Compound	Method	Remark	Result
Cl-transfer step from adsorbed SiHCl to the Mo(321) surface, SiHCl* → SiH* + Cl*	harmonic transition-state theory on rev-vdW-DF2	this method missed its lab check on barriers	decadic logarithm of the forward rate coefficient in s⁻¹ at 200 °C 11.6; decadic logarithm of the forward rate coefficient in s⁻¹ at 300 °C 11.8; decadic logarithm of the forward rate coefficient in s⁻¹ at 400 °C 11.8; log10 of the reverse rate coefficient in s⁻¹ per surface site at 300 °C, for unit coverages of the reacting species 1.2
the reaction CH3NCO* → CH3N* + CO* on Ru(10-11)	harmonic transition-state theory on RPBE//rev-vdW-DF2	-	decadic logarithm of the forward rate coefficient in s⁻¹ at 200 °C 9.7; decadic logarithm of the forward rate coefficient in s⁻¹ at 300 °C 10.3; decadic logarithm of the forward rate coefficient in s⁻¹ at 400 °C 10.8; log10 of the reverse rate coefficient in s⁻¹ per surface site at 300 °C, for unit coverages of the reacting species -1.5; log10 of the reactive uptake coefficient per gas-surface collision at T = 300 °C 0.0